Q: What does DFT-HSE06 give for Zr replacing Sn (ZrSn) in kesterite Cu₂ZnSnSe₄ [I4̄] (1 in 5)?
A: The calculated widest gap near the Fermi level is 1.065 eV and the calculated gap between filled and empty levels is 1.065 eV.
Measurements on undoped Cu2ZnSnSe4 (I-4) find a band gap of 1.0 eV (direct).

Q: What does r2SCAN+D3(BJ) give for Be₄B (100) [P4/nmm] (8.3 Å film)?
A: The work function is 4.93 eV.

Q: What does r2SCAN+rVV10 give for O replacing N (ON) (next to 6 Mo) in NbMo₂CrN₄ [P3m1] (1 in 16)?
A: The density of states within about 0.4 eV of the Fermi level is 0.528 states/eV per atom.

Q: What does PET-OMAD-S (machine-learned potential) give for a neutral Ti monovacancy (VTi) in Ti₂TaRu₆Al₃ [P3̄m1] (36-atom cell, from the pure elements)?
A: The defect formation energy is 5.25 eV.